DFT results

formula	space group	theory	calculated VBM–CBM gap [eV]
HfPbSe4Tl2	C2/c	hybrid DFT (HSE06)	1.03